Calculated properties

clean TiC(100) vs. a-SiO₂ with 4.1 OH/nm², initial uptake of tricarbonyl(trimethylenemethane)ruthenium with no inhibitor, precursor pressure of 10 Pa | transition-state theory on r2SCAN+rVV10 (no better than guessing on published processes) (remark: this method missed its lab check on sticking probabilities; first steps on ideal surfaces, not a film's selectivity; one patch of a glass that a learned potential made; the reference surface relaxed to a lower form; the slab has a lower form; this approach missed its lab check on selectivity; uptake on TiC(100) may be too low) | log10 of the uptake rate on TiC(100) over that on SiO2 (150 °C): 7.4